First-principles data

crystal, symmetry, functional, result
Bi2 Rb3 Se6 Tl1, "C2/m, No. 12", r2SCAN+rVV10, "bismuth 6s band centre (filled states only, valence band top at zero) -9.66 eV; number of 6p electrons per bismuth atom in filled states 2.2; number of 4p electrons per selenium atom in filled states 4.8; selenium 4p band centre (filled states only, valence band top at zero) -1.47 eV"
La3 Rh8 Y1, "R3m, No. 160", r²SCAN, V/N 18 Å³/atom
YPd3Pt2, R-3m, r²SCAN, number of 4d electrons per yttrium atom in filled states 2.0; occupied Y 4d band center relative to the Fermi level -3.16 eV; number of 4d electrons per palladium atom in filled states 9.3; occupied Pd 4d band center relative to the Fermi level -2.63 eV; number of 5d electrons per platinum atom in filled states 9.0; occupied Pt 5d band center relative to the Fermi level -3.00 eV
Cr1 Ga1 Ru1 V1, "F-43m, No. 216", r²SCAN, plasma frequency ωp 3.42 eV; rms Fermi velocity ⟨v_F²⟩^(1/2) 3.16 ×10⁵ m/s; ρ0λ product 14.9 ×10⁻¹⁶ Ω m²; spin polarisation of the current -86 %